First-principles data

AgIn₃Ni₂ in Cmmm was studied in HSE06, where its density of states within about 0.2 eV of the Fermi level equals 0.364 states/eV per atom. Within HSE06, CGe₃Pb₂ in Imm2 is found to have a density of states within about 0.2 eV of the Fermi level of 0.262 states/eV per atom. Au3AgZn4 in R-3m (at 20 GPa) was studied in r2SCAN+SOC, where its density of states within about 0.2 eV of the Fermi level equals 0.217 states/eV per atom. Within optB86b-vdW, SnTaTi₂ in P4/mmm is found to have a density of states within about 0.2 eV of the Fermi level of 0.725 states/eV per atom and a mean Fermi velocity of 3.501 10⁵ m/s. β-Sn in I41/amd (+0.5% uniaxial strain along [001]) was studied in r2SCAN, where its density of states within about 0.2 eV of the Fermi level equals 0.444 states/eV per atom, its mean Fermi velocity equals 13.14 10⁵ m/s, its energy relative to the unstrained cell equals 0.021 meV/atom and its uniaxial stress, positive in tension equals 0.305 GPa. Within PBEsol, Al₂MoTi₃ in P-3m1 is found to have a density of states within about 0.2 eV of the Fermi level of 0.448 states/eV per atom, a shear modulus (Hill average) of 70.07 GPa, a Young's modulus (Hill average) of 181.3 GPa, an elastic constant C11 of 257.4 GPa, an elastic constant C12 of 113.8 GPa and an elastic constant C13 of 75.72 GPa. Within r2SCAN, NbCo4Ga in F-43m is found to have a density of states within about 0.2 eV of the Fermi level of 1.078 states/eV per atom, a shear modulus (Hill average) of 91.07 GPa, a Young's modulus (Hill average) of 242.6 GPa, an elastic constant C11 of 341.1 GPa, an elastic constant C12 of 189.9 GPa and an elastic constant C44 of 103.1 GPa. Within optPBE-vdW, Ni2PdZn3 in P4/mmm is found to have a density of states within about 0.2 eV of the Fermi level of 0.449 states/eV per atom. GeW in P2₁3 (-1.5% uniaxial deformation along [111]) was studied in PBEsol, where its density of states within about 0.2 eV of the Fermi level equals 0.612 states/eV per atom, its energy relative to the unstrained cell equals 3.529 meV/atom and its uniaxial stress, positive in tension equals -4.958 GPa. Within r2SCAN+rVV10, GaHfNiPd in F-43m is found to have a density of states within about 0.2 eV of the Fermi level of 0.595 states/eV per atom and a mean Fermi velocity of 4.169 10⁵ m/s. Within r2SCAN+rVV10, BaIrO₆Si in P312 (+2% uniaxial deformation along [11-20]) is found to have a density of states within about 0.2 eV of the Fermi level of 0.207 states/eV per atom, a spin polarisation near the Fermi level of 61.74 %, a largest spin moment on one atom of 1.246 μB, an energy relative to the unstrained cell of 2.672 meV/atom and a uniaxial stress, positive in tension of 3.137 GPa. Within WC, Ba₂Cd₃Ge₄Mg in C222 (remark: doubtful) is found to have a density of states within about 0.2 eV of the Fermi level of 0.356 states/eV per atom.